Simulation summary

r²SCAN+rVV10 run on SiH2Cl2 adsorbed on bare tetragonal SrTiO3(001) with SrO termination, coverage 0.83 per nm², intact (remark: the real surface's reconstruction is left out; a bond of the surface opens) finished: net atoms-in-molecules (Bader) charge on the adsorbate = -0.09 e, adsorption-induced vacuum level shift = 1.50 eV
r2SCAN run on cubic BN (F-43m) with Se on 6.25% of the N sites (5.3×10²¹ cm⁻³), periodic array of neutral dopants, at the undoped r2SCAN lattice (remark: not checked against measurements) finished: mean linear strain ε_lin if the fixed-cell constraint were released = 2.467 %, doping-induced linear strain coefficient β (ε = βN) = 4.64 Å³, calculated strain-induced band-gap shift (dopant lattice strain only) = -0.097 eV
PBE0-D3(BJ)//ωB97X-D3(BJ) run on the gas-phase abstraction Ru(acac)2(CO)2 + CH3 → Ru(CH3C(O)CHC(CH2)O)(acac)(CO)2 + CH4, acac: acetylacetonate (remark: the same calculation in ωB97M-V missed its lab check on transition metals' reaction enthalpies) finished: ΔHr(T = 298 K) = -45.9 kJ mol⁻¹
r²SCAN+rVV10 run on layered hexagonal (held flat) AlN with Ga on 4.17% of the cation sites and Lu on 4.17% of the cation sites, stress-free, one quasi-random Al44Ga2Lu2N48 cell (remark: not checked against measurements) finished: relative energy with respect to the wurtzite phase = 227.0 meV per formula unit
LDA run on bilayer of GaSe-type GaInTe2 (Te-In-Ga-Te from the bottom) on GaSe-type GaInTe2 (Te-Ga-In-Te from the bottom) sliding from AbbA BccB to AbbA CaaC stacking, sites lettered from the bottom, anions in capitals (remark: not checked against measurements) finished: in-plane lattice constant held at the single-layer value = 4.118 Å, change in the electrostatic potential jump, upper minus lower vacuum = 86.7 mV, switchable P_2D (half the absolute change in vertical dipole per area) = 0.384 pC/m, barrier to relative in-plane translation of the layers = 23.83 meV per unit cell, interlayer slip barrier per unit interface area = 1.622 meV/Å^2, critical shear stress for interlayer sliding = 352 MPa
r²SCAN on HSE06 geometries run on alpha-quartz silica, defect pair of a B substitutional on Si and a Hf substitutional on Si (BSi–HfSi), charge 0, spin 1/2, about C1 symmetry, nucleus: B with 4 O at 1.40 to 1.49 Å, part of the defect, 1.48 Å from the atom with the most spin finished: e²qQ/h for ¹¹B = 1.10 MHz, N↑ − N↓ in the atom's Voronoi cell = -0.015 electrons
r²SCAN+rVV10 run on Re(0001) with a terrace Cl density of 3.8 per nm², etch step *ReCl2 + *Cl → ReCl3(g) (the Re is an adatom, and takes Cl from the terrace), 1.05 nm² cell (remark: the saddle covers only part of the step; the saddle may be that of another motion) finished: zero-point energy correction to the barrier height = -0.01 eV
rev-vdW-DF2 run on 4H-SiC(0001) with one OH on every top-layer Si atom, ordered monolayer of the silanetriol C6H8O3Si (O-H* + R-Si(OH)3 → O-Si(OH)2R* + H2O, R = phenyl), 4.88 molecules per nm², 2 per cell (remark: this kind of calculation missed its lab check; on the hexagonally stacked one of this polytype's two terraces; such changes were mostly too negative; the silanes aren't cross-linked; the uncoated slab has two close forms, which differ in work function) finished: ΔΦ (vacuum level shift, no band bending) = -0.13 eV
r²SCAN+rVV10 run on antipolar orthorhombic (Pbca) ZrO2 with Ga on 6.25% of the cation sites and compensating vacancies on 1.56% of the O sites, clamped to the polar phase's (001) plane at +3% biaxial strain, in its own lowest orientation, one quasi-random Zr30Ga2O63 cell finished: mean atomic charge of Ga from Bader analysis = 1.98 e, mean atomic charge of Zr from Bader analysis = 2.68 e, mean atomic charge of O from Bader analysis = -1.34 e
transition-state theory with Eckart tunneling on PBE0-D3(BJ)//ωB97X-D3(BJ) run on gas-phase proton-transfer reaction TaH2(CH3)Cl2 + H2 → TaH3Cl2 + CH4 (remark: the same calculation in ωB97M-V missed its lab check on rates) finished: log10 rate constant (cm3 molecule-1 s-1, 100 °C, high-P limit) = -20.5, log10 rate constant (cm3 molecule-1 s-1, 200 °C, high-P limit) = -18.7, log10 rate constant (cm3 molecule-1 s-1, 300 °C, high-P limit) = -17.6, log10 rate constant (cm3 molecule-1 s-1, 400 °C, high-P limit) = -16.8
r²SCAN+rVV10 run on AlF3 (amorphous), ligand transfer F* + Sn(acac)2 → acac* + SnF(acac), which hands acac to a top Al atom (originally bonded to 5 F), 1.39 nm² cell (remark: one site of one small amorphous model) finished: bond length of the newly formed O–Al bond in the product state = 1.77 Å
G0W0 from r²SCAN + r²SCAN relaxation energies run on ZrO2 (Pca21), Zn on Zr's site (remark: the host's gap may be too narrow; the carriers probably lie mostly on the host's atoms; a doubtful quasiparticle; not converged with the cell's size; not checked against measurements) finished: transition level (2+/0) above Ev = 0.88 eV
r2SCAN run on rhombohedral LaAlO3 (R-3c), Mg on Al's site next to a vacancy of O, charge +1 (remark: such values missed their lab check) finished: O 1s binding energy shift relative to defect-free bulk in the initial-state approximation (single atom 3.4 Å from the defect centre) = 0.45 eV, O 1s binding energy shift relative to defect-free bulk in the initial-state approximation (single atom 4.8 Å from the defect centre) = 0.49 eV
r2SCAN run on ZnSe (space group F-43m) doped with 3.4×10²⁰ cm⁻³ Na occupying 1.56% of the Zn sublattice, periodic array of neutral dopants, at the undoped r2SCAN lattice, no spin-orbit coupling (remark: the same calculation in HSE06 missed its lab check) finished: calculated energy gap change of the dopant-free host with an equal number of holes in a homogeneous neutralizing background = 0.009 eV, optical bandgap increase of the undoped host with as many holes in a homogeneous neutralizing background = 0.195 eV, Drude effective mass of the pure host with as many valence-band holes on a homogeneous negative background = 0.682 m0, unscreened plasmon energy of the undoped host at matched hole density in a homogeneous neutralizing background = 0.833 eV
HSE06 run on monoclinic hafnium oxide, defect pair of a La substitutional on Hf and a Zr substitutional on Hf (LaHf–ZrHf), charge +2, spin 3/2, about C1 symmetry, nucleus: Hf with 7 O at 2.00 to 2.30 Å, 7.45 Å from the atom with the most spin (remark: the isotropic part lacks core polarization) finished: ¹⁷⁷Hf isotropic hyperfine parameter a_iso = -7.94 MHz, dipolar ¹⁷⁷Hf hyperfine coupling constant T (A∥ = a_iso + 2T) = 0.41 MHz
optB88-vdW on rev-vdW-DF2 geometries run on clean Cu(100), ordered monolayer of the amine C10H6F17N (R-NH2 → RNH2*, R = 1H,1H,2H,2H-perfluorodecyl), 3.16 molecules per nm², 1 per cell (remark: this kind of calculation missed its lab check; such changes were mostly too negative; noisy by about 0.05 eV) finished: coating-induced work function change = -0.83 eV